Within HSE06@PBE, CSe2 (space group Ima2) is found to have a calculated minimum direct energy gap of 2.209 eV. Within GW (G0W0 from PBE), cubic CdTe (-1% uniaxial strain along [001]) is found to have a calculated minimum direct energy gap of 1.245 eV. In the lab, unstrained CdTe (zinc blende, F-43m) shows a band gap of 1.5 eV.